DFT results

| Compound | Space group | Theory | Remark | Excess enthalpy over a mechanical mixture of I-4 CuHg2BS4 and I-4 CuHg2BSe4 [meV per atom] |
|---|---|---|---|---|
| CuHg2BSeS3 | #1 | hybrid DFT (HSE06) | doubtful: it includes the strain energy of another functional's geometry | 1.809 |